Computed values

Crystal & Method & Remark & Result \\
\hline
crystalline HfNbN2 on top of ZrO2, with 7 interfacial O atoms per nm² & r²SCAN with HSE06 band edges & a learned potential made the glass; doubtful & p-type Schottky barrier height 3.317 eV \\
SrAgP(10-12) on a Rb2CaH4(001) substrate & r²SCAN+rVV10 with HSE06 band edges & - & VBO (SrAgP relative to Rb2CaH4) 3.60 eV; CBO (SrAgP relative to Rb2CaH4) 0.12 eV \\
amorphous Al0.7Ge0.3O1.65 on GaN & dielectric-dependent PBE0 & a learned potential made the glass & calculated gate dielectric bandgap 6.655 eV \\
SrS(100) covered by InSb(100) & r²SCAN+rVV10 & - & work of separation 0.42 J m-2; closest atomic contact across the interface 2.68 Å; interface dipole Δ 1.37 eV \\
Pb3Co on amorphous ZrO2 & r2SCAN & a learned potential made the glass; this method failed a lab check: effective work function on HfO₂ & effective workfunction Φ_eff 4.264 eV \\
VAu2 on InGaP2(110) & r2SCAN & - & interface energy E_int 0.56 J m-2 \\
YAlO3(100) (orthorhombic perovskite structure)/Rh(001) interface & r²SCAN+rVV10 & this method failed a lab check: a work of adhesion's change between two substrates & work of separation 1.66 J m-2; work of adhesion (capped at twice the metal surface energy) 1.66 J m-2; contact angle 117 deg \\
ZrVSi deposited on Ge(111) & r2SCAN & - & interface energy E_int 0.60 J m-2 \\